Crystal & Space group & Case & measured & Functional & Remark & Result \\
\hline
(0001) 1T-ZrTe₂ surface & No. 164 & - & - & r2SCAN+D4 & - & vacuum work function 5.02 eV \\
LaNd3Ga4O12 & Pm & - & - & r²SCAN & - & formation energy per atom -2.94 eV atom⁻¹ \\
(2 0 1) monoclinic CoPd₂Pt₂ surface & No. 10 & - & - & r²SCAN & - & specific surface energy 1.62 J/m² \\
(0 0 1) orthorhombic ScGaS₃ surface & No. 62 & - & - & r2SCAN+rVV10 & - & ionization potential 6.41 eV \\
HgBe2Te3 & Pmn21 & - & - & r2SCAN+rVV10 & - & D_calc 6.43 g cm⁻³; atomization energy per atom 3.00 eV atom⁻¹ \\
orthorhombic LaPrNi₈Ru₂ & No. 21 & - & - & r²SCAN & - & formation energy per atom -0.14 eV atom⁻¹ \\
tetragonal NiGaSn & No. 129 & - & - & r²SCAN & - & modulus of rigidity 42 GPa; modulus of elasticity in tension 111 GPa \\
triclinic Li₂Mo₃Se₄ & No. 1 & - & - & r²SCAN & - & net magnetization 0.00 Bohr magnetons per atom \\
Sr3Yb2As3 & P63/mcm & - & - & HSE & - & calculated minimum direct band gap 0.16 eV \\
monoclinic NiRhBi₄ & No. 14 & - & - & r2SCAN+rVV10 & - & bulk modulus K 88 GPa \\
cubic PdSi & No. 198 & - & PdSi (Pnma): density 7.69 g/cm³ & r²SCAN & - & D_calc 7.88 g cm⁻³; atomization energy per atom 4.68 eV atom⁻¹; Fermi-level density of states 0.213 per eV per atom \\
(1 0 1) triclinic Mg₆Zn₇InTe₇Se₇ surface & No. 1 & - & - & r²SCAN & may be polar & specific surface energy 0.49 J/m² \\
triclinic Sr₂₃LaPaTe₇O₄₈ & No. 2 & - & - & r2SCANh & - & net magnetization 0.00 Bohr magnetons per atom \\
orthorhombic Rb₂GaSb₂ & No. 62 & - & - & r2SCAN+rVV10 & - & calculated band-gap energy 1.13 eV \\
orthorhombic NaPaO₃ & No. 62 & interstitial He & - & r²SCAN & in a cell of 20 atoms & binding energy of an extra helium atom to the host lattice -0.69 eV; excess volume of the cell with one added He atom over the pristine cell 7.6 Å³ \\
monoclinic CsKYSc₈Zr₅N₁₆ & No. 10 & - & - & r²SCAN & - & modulus of rigidity 107 GPa; modulus of elasticity in tension 266 GPa \\